First-principles data

Crystal & Space group & System & Method & Total energy per atom referenced to zero strain [meV per atom] & Mean biaxial stress (tension positive) [GPa] \\
\hline
tetragonal MgIn2SiN4 & I-42m, tetragonal & +1.6% biaxial strain parallel to (001) & MACE-MPA-0+D3(BJ) (machine-learned potential) & 3.173 & 2.394 \\